* the gas-phase dissociative ionization e⁻ + HiPr-fmd → (CH3)2CHNHCHNC(CH3)2 + H⁺ + 2 e⁻, parent molecule: N,N'-diisopropylformamidine: PBE0-D3(BJ)//ωB97X-D3(BJ) thermochemical threshold energy at 0 K 17.01 eV
* ruthenium aluminide (space group Pm-3m), compressed along the [100] axis, cell otherwise free to relax: r²SCAN volume change (at 0.8% compressive strain) -0.3 %, volume change (at 2% compressive strain) -0.7 %, volume change (at 4% compressive strain) -1.4 %, volume change (at 6% compressive strain) -2.2 %, volume change (at 8% compressive strain) -3.0 %, volume change (at 10% compressive strain) -3.8 %
* Ca (single atom) / free-standing pristine 1L 1H-MoS2, adatom at its adsorption site, supercell with 81 sheet atoms: HSE06+rVV10 on r²SCAN+rVV10 geometries (remark: the spin state depends on the k-mesh) highest filled level relative to the vacuum (on the atom's side) -3.79 eV, lowest empty level relative to the vacuum (on the atom's side) -3.56 eV
* amorphous phase of In-Ga-Zn-O with 2:3:1 cation stoichiometry, Ga atom (neighbours O at 1.81, 1.81, 1.86 and 1.88 Å; nearest metal Zn at 3.15 Å; 4.67 Å from the defect) at an O vacancy (charge +1; the missing O was bonded to 2 Ga and 1 Zn; nearest metals Ga at 1.8 Å, Ga at 1.8 Å, Zn at 2.7 Å, Ga at 3.5 Å and Zn at 3.5 Å): HSE06 on r²SCAN geometries (remark: a learned potential made the glass; this form is never the stable one in HSE06) net s spin on the atom (in its PAW sphere) 0.002 electrons, net p spin on the atom (in its PAW sphere) 0.003 electrons, net d spin on the atom (in its PAW sphere) 0.001 electrons
* reaction CH3C(CH2)N* + O* → CH3C(CH)N* + OH* on the Mo(321) surface: r²SCAN+rVV10//rev-vdW-DF2 (remark: the same calculation in rev-vdW-DF2 missed its lab check) activation barrier from the separately adsorbed reactants 1.26 eV
* gaseous GaCl2(OH2), name: aquadichlorogallium: binary-encounter-Bethe (BEB) theory on Hartree-Fock orbitals with an ωB97M-V threshold (remark: not checked against measurements) total electron-impact ionization cross section at 70 eV 11.3 Å², total electron-impact ionization cross section at 100 eV 11.0 Å², total electron-impact ionization cross section at 200 eV 8.83 Å², total electron-impact ionization cross section at 500 eV 5.35 Å², total electron-impact ionization cross section at 1000 eV 3.32 Å²
* single CO molecule on free-standing 1L h-BN with a triangular N-centred four-atom vacancy whose 6 edge atoms are replaced by O: transition-state theory on RPBE-D3(0) on r²SCAN+rVV10 geometries (remark: not checked against measurements; rough, by a factor of ten or more; no tunnelling) log10 of the rate of crossing the barrier through the sheet in s⁻¹ (per opening, from the gas at 1 bar, 25 °C) -12.2, log10 of the rate of crossing the barrier through the sheet in s⁻¹ (per opening, from the gas at 1 bar, 400 °C) -2.7
* amorphous ternary oxide containing indium and zinc in a mole ratio of 1 to 1, O atom (bonded to 3 In and 1 Zn; to 3 In without the defect; 2.57 Å from the defect) at interstitial H (charge -1; as H on metal; nearest metals In at 1.8 Å, In at 2.0 Å, In at 2.9 Å, In at 2.9 Å and In at 3.0 Å): r²SCAN (remark: not checked against measurements; a learned potential made the glass; usually not the lowest form at this charge; without the cell's charged background, about 0.2 eV higher per unit of positive charge; with the core hole its sign may differ) initial-state O 1s binding-energy shift (relative to its element's mean in the defect-free film) -0.03 eV, initial-state O 1s binding-energy shift (relative to the same atom without the defect) -0.17 eV
* α-quartz germanium dioxide, F_{O}, charge 0, spin 1/2, about C1 symmetry, nucleus: F with 1 Ge at 1.74 Å, part of the defect, 2.49 Å from the atom with the most spin: r²SCAN on HSE06 geometries (remark: this charge is never the stable one) net spin on the atom (in its Voronoi cell) 0.098 electrons
* Al_3 on NH-terminated TiN(111), NH filling every site of the next N layer, unreacted adsorbed state: RPBE (remark: the same calculation in r2SCAN+rVV10 missed its lab check; an idealized termination) energy of the heaped or upright form less the flat-lying form -0.08 eV
* 4H-SiC (space group P63mc), interstitial Rh, net spin 2 μB at charge +1 and 1 μB at charge 0, in a metastable form at charge +1: HISS (remark: such values missed their lab check) relaxation energy (charge +1, from the geometry of charge 0) 0.55 eV, Huang Rhys factor (charge +1, from the geometry of charge 0) 22, effective phonon energy (charge +1, along the +1/0 configuration coordinate) 22 meV, relaxation energy (charge 0, from the geometry of charge +1) 0.76 eV, Huang Rhys factor (charge 0, from the geometry of charge +1) 17, effective phonon energy (charge 0, along the +1/0 configuration coordinate) 42 meV
* the gas-phase dissociative electron attachment e⁻ + RuO2I2 → RuOI2 + O⁻: CCSD(T)//ωB97X-D3(BJ) (remark: not checked against measurements; some of this molecule's thresholds have a large triples correction; a ground state's spin is unsure) thermochemical threshold energy at 0 K 2.87 eV
* gas-phase reaction HfI4 + H2S → HfI3(SH) + HI: ωB97M-V//PBE0-D3(BJ) (remark: not checked against measurements) reaction enthalpy at 298 K 48.4 kJ/mol, Gibbs energy of reaction at 298 K and 1 bar 41 kJ/mol, Gibbs energy of reaction at 500 K and 1 bar 35 kJ/mol, Gibbs energy of reaction at 700 K and 1 bar 29 kJ/mol
* gas-phase reaction CuCp2 + H2O → CuCp(OH) + CpH: ωB97M-V//PBE0-D3(BJ) (remark: not checked against measurements) reaction enthalpy at 298 K 56.7 kJ/mol, Gibbs energy of reaction at 298 K and 1 bar 51 kJ/mol, Gibbs energy of reaction at 500 K and 1 bar 45 kJ/mol, Gibbs energy of reaction at 700 K and 1 bar 39 kJ/mol
* gaseous CrO2Br⁻, triplet, anion of: bromodioxochromium: r²SCAN-D4//ωB97X-D3(BJ) (remark: the singlet is spin-contaminated, so the true gap is probably about twice this) electronic energy of the singlet relative to the triplet 0.23 eV
* underdense amorphous InGaZnO4 of density 5.24 g/cm³, O atom (neighbours Ga at 1.79 Å (which has 4 O), Ga at 1.87 Å (5 O), Zn at 1.91 Å (4 O)), quenched, defect-free, sample ID 3: LAK ΔSCF on r²SCAN geometries (remark: not checked against measurements; a learned potential made the glass) core-level O 1s binding-energy shift (relative to its element's mean in the defect-free film) -0.30 eV
* gaseous WO2(OH)(OtBu), name: (tert-butoxo)(hydroxo)dioxotungsten: binary-encounter-Bethe (BEB) theory on Hartree-Fock orbitals with an ωB97M-V threshold (remark: not checked against measurements; Hartree-Fock's electronic state may differ from DFT's) total electron-impact ionization cross section at 12 eV 0.197 Å², total electron-impact ionization cross section at 15 eV 1.04 Å², total electron-impact ionization cross section at 20 eV 4.61 Å², total electron-impact ionization cross section at 30 eV 10.8 Å², total electron-impact ionization cross section at 50 eV 16.8 Å², total electron-impact ionization cross section at 70 eV 18.7 Å²
* NH2/NH-terminated amorphous Si3N4 (4.3 NH2/nm², 4.3 NH/nm²), reaction [C5HF6O2]* + Hf(NMe2)4 → NMe2* + [C5HF6O2]Hf(NMe2)3 (Hf(NMe2)4 = tetrakis(dimethylamido)hafnium) at a full inhibitor layer of hexafluoroacetylacetone (enol) (bound by Hhfac + NH2* → C5HO2F6* + NH3; 1.7 per nm²), less one molecule per cell,, A = 1.16 nm² per cell: r²SCAN+rVV10 (remark: not checked against measurements; its edge-sharing tetrahedra may be unusually reactive; one patch of a glass that a learned potential made; the slab has a lower form) reaction energy (from the separated reactants to the adsorbed products) -1.96 eV, reaction energy (from the separated reactants to the separated products) -0.93 eV
* GaN (space group P63mc), ordered alloy with Al on 1 of 2 Ga sites, wurtzite structure, neutral GaAlN2 cell of symmetry P3m1, Al fills whole (0001) planes, in shear on (10-10) along [-12-10], other stresses relaxed: RPBE true shear stress (at 1.4% shear strain) 1.57 GPa, true shear stress (at 3.5% shear strain) 3.88 GPa, true shear stress (at 7% shear strain) 7.57 GPa, true shear stress (at 10.5% shear strain) 10.9 GPa, true shear stress (at 14% shear strain) 13.8 GPa, true shear stress (at 17.5% shear strain) 16.1 GPa
* rutile TiO2 with 1 Al for Ti and 1 interstitial H in 8 formula units, lowest arrangement found, (110) film clamped to the lattice of RuO2, space group P1: r²SCAN+rVV10 (remark: not checked against measurements) effective coordination number of Ti 5.4, largest displacement of Ti from its ideal site 0.25 Å, largest displacement of O from its ideal site 0.21 Å, mean bond length of H 0.981 Å, shortest bond of H 0.981 Å, effective coordination number of H 1
* Co(0001): AlH(acac)* -> AlH* + acac*, acac: acetylacetonate: harmonic transition-state theory on optB88-vdW//rev-vdW-DF2 (remark: the same calculation in rev-vdW-DF2 missed its lab check on barriers) log10 of the forward rate constant in s⁻¹ (200 °C) -5.2, log10 of the forward rate constant in s⁻¹ (300 °C) -2.4, log10 of the forward rate constant in s⁻¹ (400 °C) -0.3, log10 of the backward rate constant in s⁻¹ (300 °C, per site at unit coverages) 10.8
* polar Pca2₁ HfO2 containing Al on 6.25% of cation sites together with compensating O-site vacancies on 1.56% of O sites, film orientation (001), biaxial strain -1%, one Hf30Al2O63 SQS, switching path: uniform, via tetragonal: r²SCAN (remark: the same calculation in r2SCAN+rVV10 missed its lab check; the tetragonal structure is distorted; real films switch at far lower fields) intrinsic coercive field from the path's steepest slope (forward) 19.0 MV/cm, intrinsic coercive field from the path's steepest slope (backward) 8.8 MV/cm
* WO3 (space group P21/c), H on O's site, on the 4e site with 2 W neighbours at a mean 1.91 Å: DD-RSH-CAM distance from the H atom to its nearest neighbour, W (charge +1) 1.91 Å, displacement of the H atom from the lattice site (charge +1) 0.09 Å, distance from the H atom to its nearest neighbour, W (charge 0) 1.93 Å, displacement of the H atom from the lattice site (charge 0) 0.14 Å
* PbBr + Br channel of gas-phase PbBr2 dissociation: r²SCAN-D4//ωB97X-D3(BJ) (remark: not checked against measurements) bond dissociation energy at 0 K 2.99 eV
* atomic Cu adsorbed on Al-terminated θ-CuAl2(001) precovered with 15.7 Al per nm², 1.46 nm² cell: r²SCAN+rVV10//rev-vdW-DF2 (remark: the same calculation in rev-vdW-DF2 missed its lab check on clean surfaces; the surface itself rearranges; an adsorbed state may be short-lived) formation energy (against Cu(s)) -0.29 eV, change in adsorption energy from the clean surface (positive if weaker) -0.68 eV
* gaseous Zr(SiH3)Cl3, name: trichloro(silyl)zirconium: binary-encounter-Bethe (BEB) theory on Hartree-Fock orbitals with an ωB97M-V threshold (remark: not checked against measurements; Hartree-Fock's electronic state may differ from DFT's) total electron-impact ionization cross section at 70 eV 16.9 Å², total electron-impact ionization cross section at 100 eV 16.2 Å², total electron-impact ionization cross section at 200 eV 12.5 Å², total electron-impact ionization cross section at 500 eV 7.13 Å², total electron-impact ionization cross section at 1000 eV 4.28 Å²
* monoclinic hafnium oxide, Se_{O}, O site type: 4 × Hf at mean 2.20 Å, spin polarization 0 μB at q = +4 and 1 μB at q = +3, metastable minimum used for q = +3: DD-r²SCAN (remark: it has rearranged away from the named sites; one charge is never the lowest (negative U); an unsure charge correction; the host also self-traps holes; such barriers missed their lab check, and real ones can be far lower) classical capture barrier from the configuration-coordinate curves (hole capture at charge +3) 0.10 eV, Marcus capture barrier (hole capture at charge +3) 0.08 eV
* anatase TiO2 (space group I41/amd), vacancy of O, in its lowest form at each charge: HSE06 (remark: not checked against measurements) relaxation volume (charge +2, Fermi level at the valence band top) 9.8 Å³, relaxation volume (charge +2, Fermi level at the conduction band bottom) 9.4 Å³, slope of the formation energy with tensile biaxial strain in the (001) plane (charge +2, Fermi level at the valence band top) -59 meV/%, slope of the formation energy with tensile strain under uniaxial stress along [100] (charge +2, Fermi level at the valence band top, minimum over orientations) -108 meV/%, slope of the formation energy with tensile strain under uniaxial stress along [100] (charge +2, Fermi level at the valence band top, maximum over orientations) 61 meV/%
* Be/Sn co-substituted wurtzite GaN with cation-site fractions of 16.7% Be and 16.7% Sn, zero stress, single Ga32Be8Sn8N48 SQS, homogeneous polarization switching via the nonpolar h-BN-like phase: LDA (remark: not checked against measurements) switching barrier 397.5 meV per formula unit, energy of the reversed state relative to the start, with the dopants left in place 0.8 meV per formula unit, spontaneous polarization (half the charge switched along c) 136.2 μC/cm²
* initially bare NiAl(110), after adsorbing 17.3 S per nm², removal of one surface atom as Ni(g), 0.92 nm² cell: RPBE//r²SCAN+rVV10 (remark: not checked against measurements; a rebuilt layer, which a real surface needn't reach; an upper bound; r2SCAN+rVV10's magnetism here may be an artefact) removal energy (at the easiest site found, with any ligands taken from the surface) 4.10 eV
* metal-ferroelectric-metal stack of (001)-oriented P4mm BaTiO3 and Pt(001) electrodes at zero bias, 17 cation planes thick, ending in TiO2, at -2% biaxial strain, fcc Pt strained to fit the film, abrupt single-domain model, at the interface that the polarization points toward: r²SCAN+rVV10 (remark: not checked against measurements) distance from the film's outermost cations to the electrode's first plane 2.00 Å, buckling of the electrode's first plane 0.00 Å, Bader charge of the nearer half of the electrode -0.72 e/nm², mean Bader charge of the film's outermost O -1.16 e, greatest height of the film's O beyond its outermost cations -0.20 Å
* clean C54-TiSi2(001), C atom (in C4H10Ga; bonded to 2 H, C and Ga, and to Ti of the surface) of reacted GaEt3 (split into C4H10Ga (on Si and Ti) and C2H5 (on Si and Ti)), adsorbed at an areal density of 0.64/nm²: r²SCAN on r²SCAN+rVV10 geometries (remark: the thin slab distorts; the surface is metastable, as it has a lower form; other products may be lower) Bader charge of C (ground state) -0.35 e, Bader charge of C (with the core hole, counting its charge) -1.17 e, adsorbate's gain of Bader electrons with the core hole (which overstates the charge transfer) 0.61